{"formula": "amorphous La2Si2O7", "case": "one Ar atom, at one cell's bottleneck, in a ring of 3 La, 2 Si and 5 O atoms, centred 1.73 Å from the nearest atom of the undisturbed glass, closest contact Ar to La 2.68 Å", "xc": "r²SCAN on r²SCAN+rVV10 geometries", "remark": "not checked against measurements; a learned potential made the glass; bonds of the glass change; one of the path's saddles is unconfirmed, so the barrier may be too low", "percolation barrier for permeation through the glass, measured from the free gas [eV]": 2.89, "diffusion barrier (highest point on the lowest-barrier path through the glass, relative to the lowest-energy site) [eV]": 1.95}